Simulation summary

[Boltzmann equation in PET-MAD, on a structure that the potential relaxed and DFT didn't, with Sb's mass set to 180.9] LaPtSbO6 (P312), temperature: 300, mass of: Sb, mass: 180.9: orientationally averaged κph at T = 300 K from the BTE with a machine-learned force field and an artificial mass for one element = 6.76 W/m-K, phonon thermal conductivity κph in the best heat-conducting direction at 300 K with the mass of one atomic species altered (Boltzmann transport, machine learning interatomic potential) = 7.62 W/m-K, phonon thermal conductivity κph in the lowest-κ direction at 300 K, from the Boltzmann equation with an ML potential and a modified mass for one element = 5.05 W/m-K, ratio of maximum to minimum directional lattice thermal conductivity at 300 K from the Boltzmann transport equation with a machine learning potential and a modified atomic mass for one element = 1.51, average κL at 300 K without isotope scattering (MLIP, BTE, one element's mass altered) = 6.78 W/m-K, phonon ⟨Γ/ω⟩ at 300 K (MLIP, BTE, modified mass for one element) = 1.09 %
[G0W0@r2SCAN] NaCl-type SnP: excited-electron lifetime at 2 eV from one-shot GW = 13.7 fs, hot-electron inelastic mean free path at 2 eV calculated with G0W0 = 15.3 nm, hot-electron inelastic mean free path at 5 eV calculated with G0W0 = 3.1 nm, τh at 2 eV (G₀W₀) = 12.4 fs, G0W0 hole inelastic mean free path at 2 eV = 13.1 nm